crystal & system & theory & remark & Ca segregation energy relative to the film centre, negative when favourable [eV per Ca] \\
\hline
freestanding (001)-oriented monoclinic ZrO2 (P21/c) thin film with a thickness of 6 cation layers & 2×1 cell, bare, doped with 1 Ca for Zr and 1 O vacancy per 54 Å² cell, dopants in the outermost cation layer & LDA on r²SCAN+rVV10 geometries & the same calculation in r2SCAN+rVV10 missed its lab check; the doped film is only metastable with the dopants in the middle & -1.792 \\